| crystal | symmetry | case | theory | remark | result |
|---|---|---|---|---|---|
| Sr-Rh-In-Sn compound Sr3RhIn3Sn2 | P31m | neutral In vacancy, 27-atom cell | r²SCAN+SOC | doubtful: the average over energy may be far from the value at the Fermi level itself, and can even change the other way | density of states within about 0.4 eV of the Fermi level 0.504 states/eV per atom |
| Ti2Rh2AsP | P-4m2 | - | hybrid DFT (HSE06) | - | shear modulus (Hill average) 67.86 GPa; Young's modulus (Hill average) 181.7 GPa; energy of mixing from TiRhAs and TiRhP in the F-43m structure 5.271 meV/atom; Poisson's ratio (Hill average) 0.339; longitudinal speed of sound in a polycrystal 6.271 km/s; transverse speed of sound in a polycrystal 3.095 km/s |
| α-arsenic triselenide | - | S substitutional on Se (site 1 of 3), 1 in 24 | r²SCAN+SOC | doubtful: it includes the strain energy of another functional's geometry | substitution energy -0.12 eV |
| LaRuIrP2 (lanthanum ruthenium iridium phosphide) | I-4m2 | - | DFT (r2SCAN) | - | volume 18.0 Å³ per atom |
| Ta4NiP (tantalum nickel phosphide) | P4/mcc | (101) slab, 7.6 Å film | DFT (r2SCAN) | - | mean distance to the nearest neighbour 2.512 Å; distance between the film's outermost nuclei 6.353 Å; shortest distance between two atoms 2.396 Å |
| Mg-In-Al compound Mg5In4Al | P4/mmm | (110) slab, 9.0 Å film | hybrid DFT (HSE06) | - | density of states within about 0.2 eV of the Fermi level 0.362 states/eV per atom |
| NiO | R-3m | Si substituting for Ni, 1 in 14 | BLYP+U | - | net spin moment of the cell 0.000 μB; largest spin moment on one atom 1.731 μB |
| Zr-Rh-In-Ga compound Zr2Rh2InGa | Amm2 | - | HSEsol | - | density of states within about 0.4 eV of the Fermi level 0.543 states/eV per atom |
| Ti-Ru-Pt-Al compound TiRu2Pt2Al3 | P4mm | Ni substitutional on Ru (next to 4 Al, 1 Pt, 5 Ru and 4 Ti), 1 in 8 | DFT (r2SCAN) | - | lattice constant a 3.098 Å; lattice constant c 11.71 Å; mean distance from the doped site to its 14 nearest neighbours 2.801 Å; change in volume per atom -0.387 % |
| Na5InS4 (sodium indium sulfide) | P2_1/m | (100) slab, 13.4 Å film | HISS | - | electron affinity 1.82 eV |
| Sr3CaZr4O12 | Pm | - | DFT (r2SCAN) | doubtful | hole mass (harmonic mean over directions) 3.965 m_e |
| TiWB2 (titanium tungsten boride) | Amm2 | (110) slab, 5.5 Å film | DFT (r2SCAN) | - | density of states within about 0.2 eV of the Fermi level 0.484 states/eV per atom |
| Zr2Ni3CuGa2 | P3m1 | (11-20) surface, 8.2 Å film | SevenNet-0 (machine-learned potential) | - | surface energy 1.40 J/m² |
| La4Si3 (lanthanum silicide) | I-43d | neutral N interstitial, 28-atom cell, La-rich | DFT (r2SCAN) | - | formation energy -1.14 eV |
| Sr3SnGe2F18 | R32 | - | BLYP+D3(BJ) | - | mean electron effective mass 0.74 electron masses |
| D019 Fe3Ga | - | Pt substitutional on Fe, 5.56% Pt | HISS | - | density of states within about 0.4 eV of the Fermi level 0.250 states/eV per atom; spin polarisation near the Fermi level -7.38 %; net spin moment of the cell 50.98 μB; largest spin moment on one atom 3.239 μB |
| Ti5IrGa2 | I4/mmm | neutral Ir-on-Ga antisite, 32-atom cell | MGGAC | - | density of states within about 0.4 eV of the Fermi level 0.806 states/eV per atom |
| eta-AuSn4 | Ccce | (100) surface, 13.1 Å film | hybrid DFT (HSE06) | doubtful: it includes the strain energy of another functional's geometry | surface energy 0.59 J/m² |
| PbCd4Te5 (lead cadmium telluride) | I4/m | - | DFT-PBEsol | - | volume 28.2 Å³ per atom |
| Sr2ZnAsBi | Cmc2_1 | neutral Bi vacancy, 30-atom cell, from the pure elements | optB88-vdW | doubtful: it includes the strain energy of another functional's geometry | formation energy 2.30 eV |
| Bi6TeO12 | R-3 | S substituting for O (next to 1 Te), 1 in 24 | DFT-PBEsol | - | substitution energy 2.47 eV |
| LaCuO3 (lanthanum copper oxide) | P2_1/c | (001) slab, 12.5 Å film | HISS | - | calculated band gap 3.31 eV |
| CaBi2O4 (calcium bismuth oxide) | C2/m | (001) slab, 12.2 Å film | SevenNet-l3i5+D3(BJ) (machine-learned potential) | - | surface energy 0.41 J/m² |
| Cd4HgSeTe4 | P1 | - | hybrid DFT (HSE06) | - | calculated widest gap near the Fermi level 1.031 eV; calculated gap between filled and empty levels 1.031 eV |